crystal & space group & system & theory & remark & result & experimental value \\
\hline
PbSrPBr & R3m & +0.5% uniaxial strain along [1-100] & rev-vdW-DF2 & - & calculated minimum direct energy gap 1.433 eV & - \\
Pb2HgO2Cl2 & C2/m & - & hybrid DFT (HSE06) & - & E$_{form}$ -1.01 eV per atom & - \\
C$_4$H$_3$OsO$_4$P & Cc, No. 9 & - & M06-2X & - & calculated bandgap energy 6.90 eV & - \\
Hf4C2AsSe & P-6m2 & - & PET-MAD-S 1.6 (machine-learned potential) & - & E$_{form}$ -1.26 eV per atom & - \\
Ag2 Ni2 Sn3 & Amm2, No. 38 & - & DFT (r2SCAN) & - & θ$_D$ from elastic constants 192.5 K & - \\
Ag1 Co1 W2 & Pmm2, No. 25 & at 6 GPa & DFT (PBEsol) & - & cell volume per atom 14.0 Å³ per atom & - \\
Cu3 Zr4 & I4/mmm, No. 139 & - & SOGGA & - & E$_{form}$ -0.12 eV per atom & - \\
Cd1 S2 Zn1 & P-4m2, No. 115 & -0.8% biaxial strain parallel to (110) & DFT (PBEsol) & without LO-TO splitting & highest Γ-point phonon frequency 315 cm-1 & - \\
Au1 Ba1 F1 Se1 & P4/nmm, No. 129 & at the lattice parameters of BaAgSeF & DFT (r2SCAN) & - & effective mass of electrons 0.30 m_0 & - \\
Bi2 Mg1 O6 & C2/m, No. 12 & - & DFT (LDA) & doubtful: the average over energy may be far from the value at the Fermi level itself, and can even change the other way & near-Fermi-level density of states (DOS, window half-width ≈ 0.2 eV) 0.333 states/eV per atom & - \\
Pt1 Rh1 V2 & P4/mmm, No. 123 & - & hybrid DFT (HSE06) & - & calculated bandgap energy 0.00 eV & - \\
Cd1 Sn1 Te4 Zn2 & I-4, No. 82 & biaxially strained by +1.5% in the (001) plane, cell otherwise fixed & LMBJ & - & calculated bandgap energy 1.01 eV & - \\
CdSbO2F & P21/m & +2% uniaxial strain along [010], other dimensions held & HSE06+D3 & - & calculated bandgap energy 3.10 eV & - \\
BaSiF$_6$ (barium fluosilicate) & R-3, No. 148 & - & DFT (LDA) & - & E$_{form}$ -3.76 eV per atom & BaSiF6 (R-3m): formation enthalpy = -2952 kJ/mol \\
Ag2 Ge1 P6 Si2 Sn1 & P1, No. 1 & ordered, space group P1, 43% unlike pairs & DFT (PBEsol) & - & cell volume per atom 20.7 Å³ per atom & - \\
Br2 Cu1 Fe1 I2 & P1, No. 1 & -2% biaxial strain parallel to (010) & DFT (PBEsol) & - & magnetization M 0.00 Bohr magnetons per atom & - \\